Simulation summary

r²SCAN+rVV10 predicts that orthorhombic P5Rb in Pmc2_1 has an average QTAIM charge of Rb of 0.80 e and an average QTAIM charge of P of -0.16 e.
r²SCAN+rVV10 gives orthorhombic AlAuLa2Se5 in Cmc2_1 an average QTAIM charge of La of 1.84 e, an average QTAIM charge of Au of -0.11 e, an average QTAIM charge of Al of 2.21 e and an average QTAIM charge of Se of -1.16 e.
r²SCAN predicts that orthorhombic ClNZn2 in Pna2_1 has an average QTAIM charge of Zn of 1.10 e, an average QTAIM charge of N of -1.48 e and an average QTAIM charge of Cl of -0.72 e.
r²SCAN+rVV10 predicts that 1T-SiTe2 in P-3m1 has an average QTAIM charge of Si of 0.74 e and an average QTAIM charge of Te of -0.37 e.
r²SCAN predicts that tetragonal CoFeLaP2 in I-4m2 has an average QTAIM charge of La of 1.51 e, an average QTAIM charge of Fe of 0.23 e, an average QTAIM charge of Co of 0.05 e and an average QTAIM charge of P of -0.89 e.
r²SCAN+U predicts that NaWF6 in C2/m has an average QTAIM charge of Na of 0.92 e, an average QTAIM charge of W of 3.21 e and an average QTAIM charge of F of -0.69 e.
r²SCAN predicts that cubic Mg4SrY in F-43m has an average QTAIM charge of Sr of 1.17 e, an average QTAIM charge of Y of 1.00 e and an average QTAIM charge of Mg of -0.54 e.
r²SCAN+rVV10 gives Y7AuSe5 in Cmcm an average QTAIM charge of Y of 1.58 e, an average QTAIM charge of Au of -2.73 e and an average QTAIM charge of Se of -1.67 e.